| Formula | Symmetry | Method | Electron-phonon coupling constant λ | Electrons' mean free path at 300 K [nm] |
|---|---|---|---|---|
| orthorhombic Ag1 Cu1 Li1 | Imm2 | r2SCAN | 0.244 | 20.97 |